Computed values

crystal	symmetry	method	result
zinc titanium oxide ZnTiO3	R-3c, No. 167	r2SCAN+rVV10	mean atomic volume 10.2 Å^3/atom
tungsten iridium boride W2IrB6	Cmcm, No. 63	r²SCAN	ΔEf -0.34 eV/atom